| Crystal | Space group | Theory | Average DOS within approximately ±0.2 eV of the Fermi level [states/eV per atom] | Spin polarization P close to the Fermi level [%] | max. atomic spin moment m$_s$ [Bohr magnetons] |
|---|---|---|---|---|---|
| Al$_4$Co$_5$ | I4/mmm, No. 139 | MS-B86bl | 0.484 | -20.24 | 1.423 |